DFT results

* monoclinic HfO2 (P21/c), Sn on Hf's site next to interstitial O, charge -1, spin 1/2, about C1 symmetry, nucleus: O with 3 Hf at 2.04 to 2.10 Å, 4.45 Å from the atom with the most spin: HSE06 (remark: this charge is never the stable one) net p spin on the atom (in its PAW sphere) 0.014 electrons